First-principles data

## monoclinic HfO₂(1̄11) fluorinated to 18.3 F atoms/nm², N atom (bonded to 2 C and Hf, and to Hf of the surface; N-C 1.48 to 1.49 Å, N-Hf 2.35 Å, N-surface Hf 2.16 Å) of intact adsorbed Hf(NMe2)4, adsorbed at a surface density of 0.76 × 10¹⁴ per cm²
r²SCAN+rVV10 results
remark: the surface is metastable, as it has a lower form; a bond of the surface opens
height h above the top non-H atom of the adsorbate-free slab: 1.2 Å

## clean Mo(110), C atom (bonded to 2 C and N, and to Mo of the surface; C-C 1.41 to 1.45 Å, C-N 1.43 Å, C-surface Mo 2.47 Å) of intact adsorbed benzotriazole, adsorbed at a surface density of 0.89 × 10¹⁴ per cm²
r²SCAN+rVV10 results
height h above the top non-H atom of the adsorbate-free slab: 2.1 Å

## bare RuAl(110), Co atom (in C10H9Co2O4; bonded to 4 C and Co, and to 2 Al and Ru of the surface) of reacted dicobalt hexacarbonyl tert-butylacetylene (split into C10H9Co2O4 (on Al and Ru), 2 × CO (on Ru) and H (on Ru)), coverage 1.00 per nm²
r²SCAN+rVV10 results
remark: other products may be lower
height h above the top non-H atom of the adsorbate-free slab: 2.1 Å

## bare C54-TiSi2(001), Al atom (bonded to 3 Cl, and to 2 Si and 2 Ti of the surface) of intact adsorbed AlCl3, coverage 0.64 per nm²
r²SCAN+rVV10 results
remark: the thin slab distorts; the surface is metastable, as it has a lower form; at best metastable, as a reacted form is lower; a bond of the surface opens
height h above the top non-H atom of the adsorbate-free slab: 1.3 Å

## amorphous Al₂O₃ bearing 7.2 OH groups per square nanometer, Cl atom (bonded to Si; Cl-Si 2.21 Å; one of 2 alike) of intact adsorbed Si2Cl6, adsorbed at a surface density of 0.90 × 10¹⁴ per cm²
r²SCAN+rVV10 results
remark: one small patch, and a learned potential made the glass; the surface is metastable, as it has a lower form; a bond of the surface opens
height h above the top non-H atom of the adsorbate-free slab: 2.4 Å